First-principles data

crystal & case & theory & remark & electric quadrupole coupling constant C_Q of the O-17 nucleus [MHz] \\
\hline
InGaZnO4 quenched into the amorphous state at 270 K ps⁻¹ & O atom (bonded to 1 In, 1 Ga and 1 Zn; 3.71 Å from the defect) at an O vacancy (charge +2; the missing O was bonded to 3 In; nearest metals In at 2.3 Å, In at 2.5 Å, In at 2.7 Å, In at 3.2 Å and Ga at 3.5 Å) & HSE06 on r2SCAN geometries & such values missed their lab check; a learned potential made the glass & 4.49 \\